According to r2SCAN, cleavage fracture on a (0001) plane decorated with Sc_Ru substitutional defects in Ru (P63/mmc) (3.95 Sc atoms/nm² (1 per 4 primitive surface cells), charge-neutral supercell, cleaved between atomic layers 2.13 Å apart) (remark: not checked against measurements) has a rigid ΔW_sep per Sc atom (doped minus pure crystal) of -0.81 eV, a theoretical cohesive strength for rigid-block separation of 35.0 GPa and a change in peak cohesive stress (σ_max − σ_max,pure)/σ_max,pure of -11.7 %.